Calculated properties

rhombohedral ClMg2N(0001) surface (R-3m, #166) / r2SCAN (remark: may be polar) / surface energy: 1.61 J/m²
O4SiZn2-II / r2SCAN+rVV10 / electron effective mass: 0.36 electron masses
orthorhombic Mg4PoSe3 (Pmn21, #31) / r2SCAN+rVV10 / bulk modulus: 46 GPa
Ni3Cr2Te4 (P42/m) / r2SCAN / bulk modulus: 54 GPa
monoclinic HLiO4SiZn (P21, #4) / r2SCAN+D4 / density: 3.45 g/cm³ / energy above competing phases: 43 meV/atom
orthorhombic HfO4Sn (Pmma, #51) / r2SCAN / volume: 12.3 Å³ per atom
Cu16TcB15S32 (P-4) / r2SCANh / magnetic moment: 0.00 μB per atom
hexagonal AlBr3Cl4Tl4(11-21) surface (P63, #173) / r2SCAN+rVV10 (remark: perhaps lowered by a distortion) / surface energy: 0.21 J/m²
orthorhombic AlGe3Tc2 (Amm2, #38) / r2SCAN / shear modulus: 114 GPa / Young's modulus: 283 GPa
alpha-HNaO(0 1 0) surface (Cmcm, #63) / r2SCAN+rVV10 / ionization energy: 4.27 eV
trigonal FeGe2LaO7 (P3221, #154) / r2SCAN+U / bulk modulus: 96 GPa
hexagonal C2Re3W(0001) surface (P-6m2, #187) / r2SCAN / surface energy: 3.66 J/m²